First-principles data

According to LDA, neutral V_Mg in brucite (H2MgO2) (cell size N_atoms = 45) has a net magnetic moment of the simulation cell (spin only) of 2 μ_B and a highest spin magnetic moment among all atomic sites of 0.191 μ_B.

At the PBEsol level, antifluorite Li2O shows a calculated lowest direct bandgap of 5.380 eV.

According to PBEsol, Mo7 N8 Ti1 (space group P3m1, No. 156) has a lattice parameter a of 5.674 angstrom and a cell length c of 5.602 angstrom.

At the PBE+D3(BJ) level, a free-standing 2D crystal of Hf1 Se8 Zr3 (space group Pmm2, No. 25) (layer number N = 1) shows a mean NN distance of 2.596 angstrom, a separation of the outermost nuclei along the surface normal of 6.043 angstrom, a lattice parameter a of 3.750 angstrom and a b-axis length of 10.63 angstrom.

According to PBE, the (010) surface of Mg3Zn2O5 (space group Immm) (6.4 Å film) has an EA of 2.86 eV.

According to r2SCAN, neutral Cu_i in alpha-Sn (cell size N_atoms = 32) has an average DOS within approximately ±0.4 eV of the Fermi level of 0.134 states/eV per atom.

In experiments on Hf1 O2 (phase not stated), the density is 10.2 g/cm³. At the PBEsol level, Hf1 O2 (space group P42/nmc, No. 137) shows a lattice parameter a of 3.552 angstrom, a cell length c of 5.131 angstrom, a density ρ of 10.80 g cm⁻³, a mean NN distance of 2.057 angstrom and a minimum nearest-neighbour distance of 2.057 angstrom.

At the PBE level, Ca1 O6 Pb1 Ti2 (space group I-42m, No. 121) shows a lattice parameter a of 5.503 angstrom, a cell length c of 7.932 angstrom, a density ρ of 6.070 g cm⁻³, a mean NN distance of 2.093 angstrom and a Ti–neighbour distance averaged over the 6 closest atoms of 1.980 angstrom.

Measurements on Ta (Im-3m) find a shear modulus of 68.9 GPa, a Young's modulus of 186 GPa (wire), a C11 of 267 GPa (bcc), a C12 of 156 GPa (bcc) and a C44 of 82 GPa (single crystal, 300 K). At the PBE level, bcc Ta shows an average DOS within approximately ±0.4 eV of the Fermi level of 1.319 states/eV per atom, a G_VRH of 68.05 GPa, a Young's modulus E in the Hill approximation of 183.0 GPa, a C11 of 270.5 GPa, a C12 of 158.6 GPa and a C44 of 77.58 GPa.

At the PET-OMAD-S (machine-learned potential) level, P_Si (next to 4 Mo, 5 Si and 1 W) in Mo2 Si6 W1 (space group C222, No. 21) (1/24 substitution) shows a ΔE_sub of 0.54 eV.

At the PBE+D3(BJ) level, neutral V_N (site 5 of 8) in Ge3 N8 Si3 (space group Pm, No. 6) (cell size N_atoms = 28) shows a calculated largest energy gap near the Fermi level of 1.349 eV and a calculated occupied-unoccupied gap of 0.000 eV.

According to r2SCAN, neutral V_Ba (site 2 of 2) in Ba3 Hf1 Nb2 O9 (space group P4/mmm, No. 123) (cell size N_atoms = 30) (remark: doubtful: the average over energy may be far from the value at the Fermi level itself, and can even change the other way) has an average DOS within approximately ±0.4 eV of the Fermi level of 0.172 states/eV per atom.